Computed values

| compound | case | functional | remark | result |
|---|---|---|---|---|
| decomposition of adsorbed Ni(C₂H₅)Cl to adsorbed NiCl and adsorbed C₂H₅ on Al/Ni-terminated NiAl(110) | - | r²SCAN+rVV10//rev-vdW-DF2 | this method puts whole depositions too far uphill | ΔEr (each adsorbed species calculated separately) 0.66 eV |
| amorphous Ta3N5 | reaction Ta-N + H2O → Ta-OH + H-N of one molecule with one Ta-N bond, at one 2.09 Å bond picked as typical, with the attacked Ta bonded to 5 N, and the leaving N to 4 Ta at angles of 97°, 99° and 148° to the bond | r²SCAN on r²SCAN+rVV10 geometries | the same calculation in r2SCAN+rVV10 missed its lab check on reaction energies; a learned potential made the glass; other bonds change too; the search is unsure in glasses with a metal; the attacked bond doesn't fully break | E(product) − E(empty glass) − E(free molecule) 0.35 eV |
| decomposition of adsorbed CH₂OH to adsorbed CH₂ and adsorbed OH on Ni/Si-terminated NiSi(111) | - | r²SCAN+rVV10//rev-vdW-DF2 | not checked against measurements | ΔEr (each adsorbed species calculated separately) -1.84 eV |
| CH₂OH* → CHOH* + H* on the N-terminated ε-TaN(101̄1) surface | - | optB88-vdW//rev-vdW-DF2 | not checked against measurements | ΔEr (each adsorbed species calculated separately) -0.56 eV |